Computed values

Calculations on titanium mononitride with revPBE (remark: without LO-TO splitting) yield a highest-frequency Γ mode without LO–TO splitting of 491 cm^-1.
With LDA, we obtain for CSi5 (No. 36) an electronic DOS in a window of about ±0.4 eV centered on the Fermi energy of 0.076 states/eV per atom.
With PBE, we obtain for gadolinium mononitride (No. 225) (+1% biaxial strain in the (110) plane, other dimensions held) a magnetic moment of 3.5 μ_B/atom. Experiment gives unstrained GdN (Fm-3m) a saturation moment per atom of 3.3 μB (0 K).
Calculations on Be3MgO4 (No. 121) (-1% biaxial strain in the (100) plane) with r2SCAN yield an elastic strain energy of 1.463 meV/atom and an average in-plane normal stress (+ tensile, − compressive) of -2.990 GPa.